DFT results

Bi3InSe6 (R3m) was studied in HSE06+D3 (remark: with a line 85% as strong at 97 cm⁻¹), where its frequency of the strongest infrared line in HSE06 equals 77 cm⁻¹.
wolframite nickel tungsten oxide was studied in HSE06 (remark: with a line 95% as strong at 557 cm⁻¹), where its frequency of the strongest infrared line in HSE06 equals 749 cm⁻¹.
Cd2Mn3O8 (C2/m) was studied in HSE06 (remark: with a line 85% as strong at 500 cm⁻¹), where its frequency of the strongest infrared line in HSE06 equals 419 cm⁻¹.
Within HSE06, SrLaMnTaO6 (Pc) is found to have a frequency of the strongest infrared line in HSE06 of 320 cm⁻¹, a strength of the strongest infrared line in HSE06 of 959 km/mol per formula unit, a strength per volume of all the infrared lines in HSE06 of 75.67 km/mol per Å³, a share of the strongest infrared line in the strength of all, in HSE06 of 10 % and a highest vibration at Γ, without the longitudinal shift, in HSE06 of 771 cm⁻¹.
GaAlN2 (P3m1) was studied in HSE06 (remark: with a line 90% as strong at 607 cm⁻¹), where its frequency of the strongest infrared line in HSE06 equals 646 cm⁻¹.
ZnNiMnO4 (Imma) was studied in HSE06, where its frequency of the strongest infrared line in HSE06 equals 403 cm⁻¹, its strength of the strongest infrared line in HSE06 equals 1710 km/mol per formula unit, its strength per volume of all the infrared lines in HSE06 equals 71.80 km/mol per Å³, its share of the strongest infrared line in the strength of all, in HSE06 equals 34 % and its highest vibration at Γ, without the longitudinal shift, in HSE06 equals 700 cm⁻¹.
Within HSE06, CuNbO3 (R3c) (remark: with a line 85% as strong at 522 cm⁻¹) is found to have a frequency of the strongest infrared line in HSE06 of 317 cm⁻¹.
Within HSE06, Cu2ZnInGaSe5 (C222_1) is found to have a frequency of the strongest infrared line in HSE06 of 216 cm⁻¹, a strength of the strongest infrared line in HSE06 of 253 km/mol per formula unit, a strength per volume of all the infrared lines in HSE06 of 6.54 km/mol per Å³, a share of the strongest infrared line in the strength of all, in HSE06 of 17 % and a highest vibration at Γ, without the longitudinal shift, in HSE06 of 249 cm⁻¹.
Within HSE06, MgAlCrS4 (Pnma) (remark: with a line 88% as strong at 455 cm⁻¹) is found to have a frequency of the strongest infrared line in HSE06 of 489 cm⁻¹.
Cs4P2Se9 (C2/c) was studied in HSE06 (remark: relaxed again to a volume 9% larger than its try's, with a line 95% as strong at 356 cm⁻¹), where its frequency of the strongest infrared line in HSE06 equals 480 cm⁻¹.
Within HSE06, Li3Zn3ScTi5O16 (P2_1) is found to have a frequency of the strongest infrared line in HSE06 of 317 cm⁻¹, a strength of the strongest infrared line in HSE06 of 2528 km/mol per formula unit, a strength per volume of all the infrared lines in HSE06 of 99.71 km/mol per Å³, a share of the strongest infrared line in the strength of all, in HSE06 of 9 % and a highest vibration at Γ, without the longitudinal shift, in HSE06 of 768 cm⁻¹.